AlN (aluminum nitride) (P63mc, no. 186), (10-10) cleavage with Ge replacing Al atoms at the fracture plane, wurtzite-type, 1 Ge per 4 planar primitive cells (1.62 at./nm²), electrically neutral cell, fracture through the 1.79 Å gap between atomic planes, Al and N in the outermost layer of each face | DFT-r2SCAN (remark: not checked against measurements) | change in the rigid work of separation per Ge atom (from the pure crystal's): -2.83 eV | peak traction (in rigid separation): 39.0 GPa | relative change in the peak traction (from the pure crystal's): -12.5 %